First-principles data

Formula; Symmetry; Case; Functional; Remark; Result
hexagonal silicon carbide; P63mc; B interstitial at the C-core 30° basal Shockley partial dislocation, 4H polytype, Burgers vector 1/3⟨1-100⟩, line along ⟨11-20⟩, glide plane (0001), core structure: glide set, with its core atoms paired along the line, one defect per 12.3 Å of line; HSE06 on r²SCAN geometries; the same calculation in r2SCAN missed its lab check in Si; "segregation energy to the dislocation with EF at VBM + 0.46 eV, sign chosen so that positive means attraction 3.55 eV; segregation energy to the dislocation with EF at VBM + 2.39 eV, sign chosen so that positive means attraction 5.72 eV"
cubic silicon; Fd-3m; Ni substituting for Si at the 90° Shockley partial, Burgers vector 1/6⟨112⟩, line along ⟨110⟩, glide plane (111), core structure: glide set, with the single-period reconstruction, one defect per 15.4 Å of line; r2SCAN meta-GGA; "this method missed its lab check; the clean core has a lower form, which was corrected for"; "Eb to the dislocation (Eb > 0 attractive), EF at midgap, q_core = 0, q_bulk = -1 1.61 eV; dislocation binding energy of the defect with charge 0, positive if attractive 1.58 eV; dislocation binding energy of the defect with charge -1, positive if attractive 1.51 eV"
cubic gallium arsenide; F-43m; Ge substituting for Ga at the Ga core of a 30° Shockley partial, Burgers vector 1/6⟨112⟩, line along ⟨110⟩, glide plane (111), core structure: glide set, with its core atoms paired along the line, one defect per 16.0 Å of line; dielectric-dependent r²SCAN hybrid on r²SCAN geometries; "the same calculation in r2SCAN missed its lab check in Si; includes the potential of a charged line, which depends on the cell"; dislocation binding energy of the defect with charge +1, positive if attractive 0.78 eV